PET-MAD-S 1.6 (machine-learned potential) gives a neutral vacant Mo site (site 2 of 2) in δ-MoN (P63mc) (Mo-rich environment, 32 atoms per supercell) a defect formation energy of 0.83 eV.